First-principles data

GFN1-xTB (tight binding) run on InGaAlP3 in C2221 finished: volume = 23 Å^3/atom